Compound & Case & Method & Remark & Minimum Si–Ni bond length [Å] & max. Si-Ni bond distance [Å] & Length of the Si–Si bond [Å] & Substrate–adsorbate bond distance d(Si–O) [Å] \\
\hline
bare (010) surface of NiSi (space group Pnma, b < a and b < c) & surface Si atom (bonded to 4 Ni and Si, and to O of the adsorbate; level with the adsorbate-free surface's top heavy atom) beside reacted WOCl4 (split into Cl3OW (on Ni and Si) and Cl (on Si)), coverage 0.89 per nm² & r2SCAN+rVV10 & the thin slab distorts; the surface is metastable, as it has a lower form; other products may be lower & 2.30 & 2.42 & 2.43 & 1.68 \\